transition-state theory on r²SCAN+rVV10 predicts that the reaction Zn-O-H* + InMe3 → Zn-O-InMe2* + CH4 (next cycle's ligand exchange; following O-H* + ZnMe2 → O-ZnMe* + CH4 and then O-ZnMe* + H2O → O-Zn(OH)* + CH4; the grafted Zn is bonded to one O and one OH of the surface) on α-cristobalite SiO2(101) with 4.9 single silanols per nm² (1.63 nm² cell) (remark: this method missed its lab check on barriers; a lower path may exist) has a decadic logarithm of the unimolecular rate constant (s⁻¹) for reaction of the adsorbed complex at 400 °C of 6.8.